Computed values

An oxygen divacancy (V(O)–V(O)) in alpha-Al₂O₃ in R3̄c (net magnetization 0 μB (q = +2), 1 μB (q = +1)) was studied in DD-r2SCAN (remark: such values missed their lab check), where its vertical emission energy for recombination of a conduction band electron with the defect in charge state +2 equals 4.14 eV, its vertical electron photoionization energy of the defect in charge state +1 equals 6.50 eV, its vertical transition energy for radiative hole capture, initial charge state +1 equals 3.65 eV and its E_opt (vertical), hole photoionization to the valence band from charge +2 equals 6.01 eV.
Within HSE, a pair made of Ga replacing Si and a vacancy on the Ge sublattice (Ga(Si)–V(Ge)) in zincblende SiGe (chemically ordered alloy, total spin moment of 1 μ_B in the 0 charge state and 2 μ_B in the -1 charge state) (remark: the same atoms are lower as another defect; the spin is unsure; such energies were too low in their lab check) is found to have a vertical emission energy for recombination of a conduction band electron with the defect in charge state 0 of 0.45 eV, a vertical electron photoionization energy of the defect in charge state -1 of 0.80 eV, a vertical transition energy for radiative hole capture, initial charge state -1 of 0.29 eV and an E_opt (vertical), hole photoionization to the valence band from charge 0 of 0.64 eV.
Within DD-r2SCAN, a pair made of S replacing O and a H interstitial (S(O)–Hᵢ) in monoclinic Ga₂O₃ (O site in a shell of 3 Ga, mean radius 1.91 Å, charge states +2 and +1 with net moments of 1 μB and 0 μB respectively) (remark: one charge is never the lowest (negative U); the pair isn't bound at some charges; the host also self-traps holes; such values missed their lab check) is found to have a vertical transition energy for radiative hole capture, initial charge state +1 of 0.41 eV and an E_opt (vertical), hole photoionization to the valence band from charge +2 of 2.55 eV.
Within HISS, Pt replacing Zn (Pt(Zn)) in wurtzite ZnO (net magnetization 2 μB (q = +2), 1 μB (q = +1)) (remark: the spin is unsure; such values missed their lab check) is found to have a vertical emission energy for recombination of a conduction band electron with the defect in charge state +2 of 1.28 eV, a vertical electron photoionization energy of the defect in charge state +1 of 3.33 eV, a vertical transition energy for radiative hole capture, initial charge state +1 of 0.13 eV and an E_opt (vertical), hole photoionization to the valence band from charge +2 of 2.18 eV.
Within r²SCAN, a pair made of Zr replacing Si and a H interstitial (Zr(Si)–Hᵢ) in α-quartz SiO₂ in P3₂21 (net magnetization 0 μB (q = +1), 1 μB (q = 0)) (remark: one charge is never the lowest (negative U); such energies were too low in their lab check) is found to have a vertical emission energy for recombination of a conduction band electron with the defect in charge state +1 of 0.58 eV, a vertical electron photoionization energy of the defect in charge state 0 of 3.46 eV, a vertical transition energy for radiative hole capture, initial charge state 0 of 3.15 eV and an E_opt (vertical), hole photoionization to the valence band from charge +1 of 6.02 eV.
Within DD-r2SCAN, a pair made of a substitutional Ge atom and a substitutional Pt atom (Ge(Si)–Pt(Si)) in diamond cubic Si (net magnetization 0 μB (q = +2), 1 μB (q = +1)) (remark: the pair isn't bound at some charges; such values missed their lab check) is found to have a vertical emission energy for recombination of a conduction band electron with the defect in charge state +2 of 0.97 eV and an E_opt (vertical), hole photoionization to the valence band from charge +2 of 0.18 eV.
Within HISS, N replacing O (N(O)) in Cu₂O in Pn3̄m (net magnetization 1 μB (q = 0), 0 μB (q = -1)) (remark: such values missed their lab check) is found to have a vertical emission energy for recombination of a conduction band electron with the defect in charge state 0 of 1.83 eV, a vertical electron photoionization energy of the defect in charge state -1 of 2.08 eV, a vertical transition energy for radiative hole capture, initial charge state -1 of 0.78 eV and an E_opt (vertical), hole photoionization to the valence band from charge 0 of 1.02 eV.
A pair made of Zn replacing Ga and a vacancy on the As sublattice (Zn(Ga)–V(As)) in zincblende GaAs in F4̄3m (net magnetization 0 μB (q = +2), 1 μB (q = +1)) was studied in r²SCAN (remark: one charge is never the lowest (negative U); such energies were too low in their lab check), where its vertical emission energy for recombination of a conduction band electron with the defect in charge state +2 equals 0.36 eV and its E_opt (vertical), hole photoionization to the valence band from charge +2 equals 0.60 eV.
Vanadium replacing Y in cubic Y₂O₃ (Y site in a shell of 6 O, mean radius 2.28 Å, charge states +1 and 0 with net moments of 1 μB and 2 μB respectively) was studied in r²SCAN (remark: the host also self-traps holes; such energies were too low in their lab check), where its vertical transition energy for radiative hole capture, initial charge state 0 equals 1.18 eV and its E_opt (vertical), hole photoionization to the valence band from charge +1 equals 3.31 eV.
Within r²SCAN, Tc on Ti's site in tetragonal SrTiO3 in I4/mcm (net spin 0 μB at charge +3 and 1 μB at charge +2) (remark: depends on the cell's size; may include a distortion of the host itself; such energies were too low in their lab check) is found to have a vertical emission energy for recombination of a conduction band electron with the defect in charge state +3 of 0.70 eV, a vertical electron photoionization energy of the defect in charge state +2 of 2.17 eV, a vertical transition energy for radiative hole capture, initial charge state +2 of 0.13 eV and an E_opt (vertical), hole photoionization to the valence band from charge +3 of 1.61 eV.
Ni replacing Hf (Ni(Hf)) in hafnon (HfSiO₄) (net magnetization 3 μB (q = +1), 2 μB (q = 0)) was studied in HSE (remark: such energies were too low in their lab check), where its vertical emission energy for recombination of a conduction band electron with the defect in charge state +1 equals 5.34 eV, its vertical electron photoionization energy of the defect in charge state 0 equals 7.17 eV, its vertical transition energy for radiative hole capture, initial charge state 0 equals 0.07 eV and its E_opt (vertical), hole photoionization to the valence band from charge +1 equals 1.90 eV.
Within r²SCAN, Au replacing Ti (Au(Ti)) in rutile (TiO₂) (net magnetization 0 μB (q = +1), 1 μB (q = 0)) (remark: one charge is never the lowest (negative U); depends on the cell's size; the host also self-traps holes; a lower state was found; such energies were too low in their lab check) is found to have a vertical transition energy for radiative hole capture, initial charge state 0 of 0.29 eV and an E_opt (vertical), hole photoionization to the valence band from charge +1 of 1.99 eV.
P on S's site in zinc-blende ZnS in F-43m (net spin 1 μB at charge 0 and 0 μB at charge -1) was studied in HISS (remark: such values missed their lab check), where its vertical emission energy for recombination of a conduction band electron with the defect in charge state 0 equals 2.13 eV, its vertical electron photoionization energy of the defect in charge state -1 equals 3.33 eV, its vertical transition energy for radiative hole capture, initial charge state -1 equals 0.60 eV and its E_opt (vertical), hole photoionization to the valence band from charge 0 equals 1.80 eV.
Within DD-r2SCAN, a pair made of Al replacing Si and a vacancy on the C sublattice (Al(Si)–V(C)) in 4H-SiC in P6₃mc (hk configuration, C(h) and Si(k) sites, total magnetic moment 1 μ_B for q = 0 and 0 μ_B for q = -1) (remark: the spin is unsure; a lower electronic state was found; such values missed their lab check) is found to have a vertical emission energy for recombination of a conduction band electron with the defect in charge state 0 of 0.36 eV, a vertical electron photoionization energy of the defect in charge state -1 of 1.45 eV, a vertical transition energy for radiative hole capture, initial charge state -1 of 2.05 eV and an E_opt (vertical), hole photoionization to the valence band from charge 0 of 3.14 eV.
Within r²SCAN, Ni replacing La (Ni(La)) in A-La₂O₃ (net magnetization 4 μB (q = +1), 3 μB (q = 0)) (remark: the same atoms are lower as another defect; such energies were too low in their lab check) is found to have a vertical emission energy for recombination of a conduction band electron with the defect in charge state +1 of 3.35 eV.
Within DD-r2SCAN, a pair made of Fe replacing Ga and Ge replacing Ga (Fe(Ga)–Ge(Ga)) in wurtzite GaN in P6₃mc (net magnetization 5 μB (q = +1), 4 μB (q = 0)) (remark: such values missed their lab check) is found to have a vertical emission energy for recombination of a conduction band electron with the defect in charge state +1 of 0.60 eV, a vertical electron photoionization energy of the defect in charge state 0 of 1.71 eV, a vertical transition energy for radiative hole capture, initial charge state 0 of 1.98 eV and an E_opt (vertical), hole photoionization to the valence band from charge +1 of 3.09 eV.